First-principles data

When neutral antisite germanium on the ruthenium sublattice (Ge$_{Ru}$) in Ru$_2$LaGeP in No. 107 (25-atom cell) is calculated with r2SCAN meta-GGA, the average outward movement of the atoms coordinating the defect site is 0.122 Å and the displacement d$_{max}$ of the most displaced host atom is 0.209 Å. We ran r2SCAN meta-GGA on a neutral vacancy on the indium sublattice (V$_{In}$) in AlIn$_2$PAs$_2$ in No. 119 (30-atom cell) and found that its average outward movement of the atoms coordinating the defect site is -0.243 Å and its displacement d$_{max}$ of the most displaced host atom is 0.309 Å. We ran r2SCAN meta-GGA on neutral antisite gallium on the antimony sublattice (Ga$_{Sb}$) (next to 1 Al and 3 Ga) in Al$_2$Ga$_4$P$_3$Sb$_3$ in No. 6 (24-atom cell) and found that its average outward movement of the atoms coordinating the defect site is -0.112 Å and its displacement d$_{max}$ of the most displaced host atom is 0.155 Å. When a neutral vacancy on the zirconium sublattice (V$_{Zr}$) in strontium bismuth zirconium oxide SrBi$_2$ZrO$_6$ in No. 146 (40-atom cell) is calculated with HSE06 hybrid DFT, the average outward movement of the atoms coordinating the defect site is 0.531 Å and the displacement d$_{max}$ of the most displaced host atom is 0.887 Å. We ran DFT (PBEsol) on neutral antisite aluminum on the gallium sublattice (Al$_{Ga}$) (next to 1 Al, 8 Ga and 3 Y) in Y-Ga-Al compound YGa$_4$Al in No. 51 (48-atom cell) and found that its average outward movement of the atoms coordinating the defect site is -0.013 Å and its displacement d$_{max}$ of the most displaced host atom is 0.049 Å. When a neutral vacancy on the nitrogen sublattice (V$_{N}$) (site 2 of 2) in MoNCl$_3$ in No. 2 (40-atom cell) is calculated with r2SCAN+rVV10 (remark: doubtful: the result may have an error that comes from the set-up or the analysis), the average outward movement of the atoms coordinating the defect site is 0.750 Å. When a neutral Ir-on-Au antisite in V6IrAu in Pm-3 (32-atom cell) is calculated with r2SCAN meta-GGA, the average outward movement of the atoms coordinating the defect site is -0.043 Å and the displacement d$_{max}$ of the most displaced host atom is 0.043 Å. When a neutral vacancy on the gallium sublattice (V$_{Ga}$) (4-fold site) in Ga$_2$B$_5$P$_6$Sb in No. 160 (42-atom cell) is calculated with r2SCAN meta-GGA, the average outward movement of the atoms coordinating the defect site is -0.256 Å and the displacement d$_{max}$ of the most displaced host atom is 0.349 Å. We ran r2SCAN meta-GGA on a neutral P vacancy (site 2 of 3) in GaAl5P6 in P-4m2 (48-atom cell) and found that its average outward movement of the atoms coordinating the defect site is -0.166 Å and its displacement d$_{max}$ of the most displaced host atom is 0.183 Å. When a neutral vacancy on the sulfur sublattice (V$_{S}$) (2-fold site) in ThP$_2$S$_6$ in No. 84 (36-atom cell) is calculated with HSE06 hybrid DFT, the average outward movement of the atoms coordinating the defect site is -0.290 Å and the displacement d$_{max}$ of the most displaced host atom is 0.375 Å. We ran r2SCAN meta-GGA on a neutral vacancy on the antimony sublattice (V$_{Sb}$) in rubidium potassium silver antimonide Rb$_3$K$_2$AgSb$_2$ in No. 166 (32-atom cell) and found that its average outward movement of the atoms coordinating the defect site is -2.658 Å and its displacement d$_{max}$ of the most displaced host atom is 2.658 Å. We ran r2SCAN meta-GGA on a neutral vacancy on the scandium sublattice (V$_{Sc}$) in Sc-Cu compound ScCu$_5$ in No. 216 (48-atom cell) and found that its average outward movement of the atoms coordinating the defect site is -0.015 Å and its displacement d$_{max}$ of the most displaced host atom is 0.025 Å. When a neutral vacancy on the aluminum sublattice (V$_{Al}$) in indium gallium aluminum arsenide InGaAlAs$_3$ in No. 156 (24-atom cell) is calculated with r2SCAN meta-GGA, the average outward movement of the atoms coordinating the defect site is -0.110 Å and the displacement d$_{max}$ of the most displaced host atom is 0.209 Å. When a neutral vacancy on the indium sublattice (V$_{In}$) in zirconium indium nitride Zr$_3$InN in No. 63 (30-atom cell) is calculated with r2SCAN meta-GGA, the average outward movement of the atoms coordinating the defect site is -0.041 Å and the displacement d$_{max}$ of the most displaced host atom is 0.073 Å. When a neutral Ca vacancy in Ca2Ir4NiP3 in P-4m2 (30-atom cell) is calculated with r2SCAN meta-GGA, the average outward movement of the atoms coordinating the defect site is -0.015 Å and the displacement d$_{max}$ of the most displaced host atom is 0.055 Å. We ran r2SCAN meta-GGA on a neutral vacancy on the tin sublattice (V$_{Sn}$) in rhodium tin antimonide Rh$_6$SnSb in No. 225 (32-atom cell) and found that its average outward movement of the atoms coordinating the defect site is -0.043 Å and its displacement d$_{max}$ of the most displaced host atom is 0.043 Å.